| compound | space group | functional | result |
|---|---|---|---|
| Hf<sub>3</sub>CrSe<sub>6</sub> | R-3 | r2SCAN | DOS at the Fermi level (SOC included) 0.29 per eV per atom |
| Zn<sub>2</sub>Ca<sub>6</sub>N | Fm-3m | r2SCAN | ω<sub>p</sub> 3.51 eV; root-mean-square Fermi velocity 4.64 ×10⁵ m/s; λ × ρ<sub>0</sub> 19.6 ×10⁻¹⁶ Ω m²; spin polarisation of the current -16 % |
| PaCeCa<sub>2</sub>P<sub>4</sub> | P2/m | r2SCAN | number of electrons in occupied 3p states per P atom 4.1; mean energy of the filled phosphorus 3p states measured from the Fermi level -2.36 eV |
| Ca2AsBr | C2/c | r2SCAN+rVV10 shifted to the HSE06 gap | index of refraction at 17° to the a-axis for a wavelength of 589 nm 2.60; refractive index for 589 nm light polarised parallel to the b-axis 2.66; principal refractive index at 589 nm (axis inclined 17° to c) 2.75 |